Calculations on a (100) film of La3Pd (about 7 Å thick, with Ce for the outermost La) with DFT-PBEsol yield a net magnetic moment of 0.2 μB per atom. Calculations on the (11-20) surface of Mn2Fe5Co [P-6m2] (4.9 Å film) with DFT-PBEsol (remark: doubtful: the cells may differ in a second way, such as a distortion that only some of them made, so their differences needn't come from the stated change) yield a net magnetic moment of 2.3 μB per atom. With PBEsol+D3(BJ), we obtain for a (10-10) slab of UPdSn [No. 194] (thickness t = 17.0 Å) a net magnetic moment of 0.9 μB per atom. Calculations on PdPt5CoAl2 [Fmm2] with DFT-r2SCAN yield a net magnetic moment of 0.3 μB per atom. Calculations on a (001) film of NiCu (about 8 Å thick ({10-11} on the underlying hexagonal axes), with Ag for the outermost Cu) with vdW-DF-cx yield a net magnetic moment of 0.2 μB per atom. With DFT (LDA), we obtain for B2 NiMn [No. 221] a net magnetic moment of 2.1 μB per atom. With DFT-r2SCAN, we obtain for a (101) slab of BaMn2Ge2 [No. 139] (thickness t = 11.5 Å) a net magnetic moment of 1.2 μB per atom. Calculations on a (100) slab of KPrTe4 [No. 125] (thickness t = 10.2 Å) with GAM yield a net magnetic moment of 0.3 μB per atom. With DFT-PBEsol, we obtain for a (10-10) slab of CrRh2 [No. 194] (thickness t = 4.6 Å) (remark: doubtful) a net magnetic moment of 0.2 μB per atom. With DFT-HSE06, we obtain for a (11-20) slab of TaFeB4 [No. 191] (thickness t = 7.7 Å) a net magnetic moment of 0.4 μB per atom. Calculations on a (010) slab of Fe11Si [No. 65] (thickness t = 11.8 Å) with DFT-r2SCAN yield a net magnetic moment of 2.4 μB per atom. Calculations on a film with its surfaces parallel to the (100) planes of Fe5Rh (thickness ≈ 13 Å, Ni substituted for the outermost Fe) with DFT-r2SCAN yield a net magnetic moment of 2.1 μB per atom.